1. monoclinic LuNbP2I2 (Pm, monoclinic), +4.5% (100) biaxial strain: PBE+D3(BJ) energy relative to the unstrained cell 29.32 meV/atom, mean in-plane stress, positive in tension 3.776 GPa